Simulation summary

When gaseous AsO(OH)2 (name: dihydroxooxoarsenic) is calculated with G0W0@ωB97X-D3(BJ)//ωB97X-D3(BJ) (remark: not checked against measurements), the vertical ionization energy from occupied level 7 (counted from the HOMO, degenerate levels as one) is 13.2 eV, the vertical ionization energy from occupied level 8 (counted from the HOMO, degenerate levels as one) is 13.6 eV, the vertical ionization energy from occupied level 9 (counted from the HOMO, degenerate levels as one) is 13.9 eV, the vertical ionization energy from occupied level 10 (counted from the HOMO, degenerate levels as one) is 14.4 eV, the vertical ionization energy from occupied level 11 (counted from the HOMO, degenerate levels as one) is 14.6 eV and the vertical ionization energy from occupied level 12 (counted from the HOMO, degenerate levels as one) is 14.9 eV.
We ran G0W0@ωB97X-D3(BJ)//ωB97X-D3(BJ) on gaseous NbF5(OMe2) (name: (dimethyl ether)pentafluoroniobium) (remark: not checked against measurements) and found that its vertical ionization energy from occupied level 7 (counted from the HOMO, degenerate levels as one) is 15.0 eV, its vertical ionization energy from occupied level 8 (counted from the HOMO, degenerate levels as one) is 15.3 eV, its vertical ionization energy from occupied level 9 (counted from the HOMO, degenerate levels as one) is 15.5 eV, its vertical ionization energy from occupied level 10 (counted from the HOMO, degenerate levels as one) is 16.1 eV, its vertical ionization energy from occupied level 11 (counted from the HOMO, degenerate levels as one) is 16.5 eV and its vertical ionization energy from occupied level 12 (counted from the HOMO, degenerate levels as one) is 17.0 eV.
When gaseous AuI2 (name: gold diiodide) is calculated with G0W0@ωB97X-D3(BJ)//ωB97X-D3(BJ) (remark: not checked against measurements), the vertical ionization energy from occupied level 7 (counted from the HOMO, degenerate levels as one) is 10.7 eV, the vertical ionization energy from occupied level 8 (counted from the HOMO, degenerate levels as one) is 10.8 eV, the vertical ionization energy from occupied level 9 (counted from the HOMO, degenerate levels as one) is 12.0 eV, the vertical ionization energy from occupied level 10 (counted from the HOMO, degenerate levels as one) is 12.1 eV, the vertical ionization energy from occupied level 11 (counted from the HOMO, degenerate levels as one) is 13.0 eV and the vertical ionization energy from occupied level 12 (counted from the HOMO, degenerate levels as one) is 13.2 eV.
We ran G0W0@ωB97X-D3(BJ)//ωB97X-D3(BJ) on gaseous TiOF (name: fluorooxotitanium) (remark: not checked against measurements) and found that its vertical ionization energy from occupied level 7 (counted from the HOMO, degenerate levels as one) is 34.4 eV.
We ran G0W0@ωB97X-D3(BJ)//ωB97X-D3(BJ) on gaseous pyrimidine and found that its vertical ionization energy from occupied level 7 (counted from the HOMO, degenerate levels as one) is 16.3 eV, its vertical ionization energy from occupied level 8 (counted from the HOMO, degenerate levels as one) is 17.3 eV and its vertical ionization energy from occupied level 9 (counted from the HOMO, degenerate levels as one) is 18.3 eV.
We ran G0W0@ωB97X-D3(BJ)//ωB97X-D3(BJ) on gaseous Mg(thd) (name: (2,2,6,6-tetramethyl-3,5-heptanedionato)magnesium) (remark: not checked against measurements) and found that its vertical ionization energy from occupied level 7 (counted from the HOMO, degenerate levels as one) is 12.7 eV, its vertical ionization energy from occupied level 8 (counted from the HOMO, degenerate levels as one) is 13.2 eV, its vertical ionization energy from occupied level 9 (counted from the HOMO, degenerate levels as one) is 13.3 eV, its vertical ionization energy from occupied level 10 (counted from the HOMO, degenerate levels as one) is 13.7 eV, its vertical ionization energy from occupied level 11 (counted from the HOMO, degenerate levels as one) is 14.1 eV and its vertical ionization energy from occupied level 12 (counted from the HOMO, degenerate levels as one) is 14.4 eV.
We ran G0W0@ωB97X-D3(BJ)//ωB97X-D3(BJ) on gaseous V(SH)3 (name: tris(sulfanyl)vanadium) (remark: not checked against measurements) and found that its vertical ionization energy from occupied level 7 (counted from the HOMO, degenerate levels as one) is 10.3 eV, its vertical ionization energy from occupied level 8 (counted from the HOMO, degenerate levels as one) is 10.5 eV, its vertical ionization energy from occupied level 9 (counted from the HOMO, degenerate levels as one) is 10.8 eV, its vertical ionization energy from occupied level 10 (counted from the HOMO, degenerate levels as one) is 11.0 eV, its vertical ionization energy from occupied level 11 (counted from the HOMO, degenerate levels as one) is 11.1 eV and its vertical ionization energy from occupied level 12 (counted from the HOMO, degenerate levels as one) is 11.6 eV.
We ran G0W0@ωB97X-D3(BJ)//ωB97X-D3(BJ) on gaseous V(NEtMe)3 (name: tris(ethylmethylamido)vanadium) (remark: not checked against measurements) and found that its vertical ionization energy from occupied level 7 (counted from the HOMO, degenerate levels as one) is 8.4 eV, its vertical ionization energy from occupied level 8 (counted from the HOMO, degenerate levels as one) is 10.6 eV, its vertical ionization energy from occupied level 9 (counted from the HOMO, degenerate levels as one) is 10.8 eV, its vertical ionization energy from occupied level 10 (counted from the HOMO, degenerate levels as one) is 11.1 eV, its vertical ionization energy from occupied level 11 (counted from the HOMO, degenerate levels as one) is 11.2 eV and its vertical ionization energy from occupied level 12 (counted from the HOMO, degenerate levels as one) is 12.3 eV.
When gaseous SeCl(NEt2) (name: chloro(diethylamido)selenium) is calculated with G0W0@ωB97X-D3(BJ)//ωB97X-D3(BJ), the vertical ionization energy from occupied level 7 (counted from the HOMO, degenerate levels as one) is 12.8 eV, the vertical ionization energy from occupied level 8 (counted from the HOMO, degenerate levels as one) is 13.4 eV, the vertical ionization energy from occupied level 9 (counted from the HOMO, degenerate levels as one) is 13.6 eV, the vertical ionization energy from occupied level 10 (counted from the HOMO, degenerate levels as one) is 14.5 eV, the vertical ionization energy from occupied level 11 (counted from the HOMO, degenerate levels as one) is 15.1 eV and the vertical ionization energy from occupied level 12 (counted from the HOMO, degenerate levels as one) is 15.6 eV.
We ran G0W0@ωB97X-D3(BJ)//ωB97X-D3(BJ) on gaseous RhCl(OH) (name: chloro(hydroxo)rhodium) (remark: not checked against measurements) and found that its vertical ionization energy from occupied level 7 (counted from the HOMO, degenerate levels as one) is 12.1 eV, its vertical ionization energy from occupied level 8 (counted from the HOMO, degenerate levels as one) is 12.2 eV, its vertical ionization energy from occupied level 9 (counted from the HOMO, degenerate levels as one) is 12.3 eV, its vertical ionization energy from occupied level 10 (counted from the HOMO, degenerate levels as one) is 13.3 eV, its vertical ionization energy from occupied level 11 (counted from the HOMO, degenerate levels as one) is 13.4 eV and its vertical ionization energy from occupied level 12 (counted from the HOMO, degenerate levels as one) is 14.2 eV.
We ran G0W0@ωB97X-D3(BJ)//ωB97X-D3(BJ) on gaseous FeCl3 (name: iron trichloride) (remark: not checked against measurements) and found that its vertical ionization energy from occupied level 7 (counted from the HOMO, degenerate levels as one) is 13.0 eV, its vertical ionization energy from occupied level 8 (counted from the HOMO, degenerate levels as one) is 13.4 eV, its vertical ionization energy from occupied level 9 (counted from the HOMO, degenerate levels as one) is 13.5 eV, its vertical ionization energy from occupied level 10 (counted from the HOMO, degenerate levels as one) is 14.4 eV, its vertical ionization energy from occupied level 11 (counted from the HOMO, degenerate levels as one) is 14.5 eV and its vertical ionization energy from occupied level 12 (counted from the HOMO, degenerate levels as one) is 16.9 eV.
When gaseous PdCp(OH) (name: (cyclopentadienyl)(hydroxo)palladium) is calculated with G0W0@ωB97X-D3(BJ)//ωB97X-D3(BJ) (remark: not checked against measurements; a ground state's spin is unsure), the vertical ionization energy from occupied level 7 (counted from the HOMO, degenerate levels as one) is 10.0 eV, the vertical ionization energy from occupied level 8 (counted from the HOMO, degenerate levels as one) is 10.4 eV, the vertical ionization energy from occupied level 9 (counted from the HOMO, degenerate levels as one) is 10.7 eV, the vertical ionization energy from occupied level 10 (counted from the HOMO, degenerate levels as one) is 10.9 eV, the vertical ionization energy from occupied level 11 (counted from the HOMO, degenerate levels as one) is 11.1 eV and the vertical ionization energy from occupied level 12 (counted from the HOMO, degenerate levels as one) is 12.5 eV.